Calculated properties

TM run on La₂PdSi₃ (space group Fmmm) finished: density of states within about 0.4 eV of the Fermi level = 0.463 states/eV per atom
HSE06 hybrid DFT run on Hf₃Ti₃C₂N₄ (space group P3m1), Mo on the Hf site (site 2 of 3), 1/12 substitution finished: density of states within about 0.4 eV of the Fermi level = 0.238 states/eV per atom
r2SCAN meta-GGA run on PtPd₃ (space group P6̄m2), Ga on the Pt site, 1/9 substitution finished: density of states within about 0.4 eV of the Fermi level = 1.528 states/eV per atom
HSE06 hybrid DFT run on RuIn₂BiO₈ (space group Cmmm), neutral O vacancy (next to 1 Bi, 1 In and 1 Ru), supercell of 24 atoms finished: density of states within about 0.4 eV of the Fermi level = 0.080 states/eV per atom, spin polarisation near the Fermi level = 76.64 %